rev-vdW-DF2 predicts that the reaction 1/2 Co2(CO)8(g) + 4 H2O2(g) → Co(s) + 4 CO2(g) + 4 H2O(g) (remark: this method missed its lab check, putting depositions too far uphill) has an E_elec(products) − E_elec(reactants) of -13.61 eV, a Gibbs free energy of reaction at 200 °C and 1 bar partial pressure of each gas of -15.67 eV, a Gibbs free energy of reaction at 300 °C and 1 bar partial pressure of each gas of -16.08 eV and a Gibbs free energy of reaction at 400 °C and 1 bar partial pressure of each gas of -16.48 eV.
optB88-vdW//rev-vdW-DF2 gives the reaction Ru(EtCp)2(g) + 31/2 O2(g) → Ru(s) + 14 CO2(g) + 6 H2(g) + 3 H2O(g) (remark: this method missed its lab check, putting depositions too far uphill) an E_elec(products) − E_elec(reactants) of -61.84 eV, a Gibbs free energy of reaction at 200 °C and 1 bar partial pressure of each gas of -66.11 eV, a Gibbs free energy of reaction at 300 °C and 1 bar partial pressure of each gas of -66.85 eV and a Gibbs free energy of reaction at 400 °C and 1 bar partial pressure of each gas of -67.62 eV.
r2SCAN+rVV10//rev-vdW-DF2 gives the reaction 5 Ti(CH3)Cl3(g) + 3 SiCl4(g) + 16 H2(g) → Ti5Si3(s) + 5 CH4(g) + 27 HCl(g) (remark: this method missed its lab check, putting depositions too far uphill) an E_elec(products) − E_elec(reactants) of 18.56 eV, a Gibbs free energy of reaction at 200 °C and 1 bar partial pressure of each gas of 13.95 eV, a Gibbs free energy of reaction at 300 °C and 1 bar partial pressure of each gas of 12.88 eV and a Gibbs free energy of reaction at 400 °C and 1 bar partial pressure of each gas of 11.83 eV.
rev-vdW-DF2 gives the reaction Ni(EtCp)2(g) + 2 SiH3N(CH3)2(g) → NiSi2(s) + 2 cyclo[C(CHCH3)CHCHCHCH](g) + 2 HN(CH3)2(g) + 3 H2(g) (remark: this method missed its lab check, putting depositions too far uphill) an E_elec(products) − E_elec(reactants) of 0.54 eV, a Gibbs free energy of reaction at 200 °C and 1 bar partial pressure of each gas of -2.11 eV, a Gibbs free energy of reaction at 300 °C and 1 bar partial pressure of each gas of -2.60 eV and a Gibbs free energy of reaction at 400 °C and 1 bar partial pressure of each gas of -3.11 eV.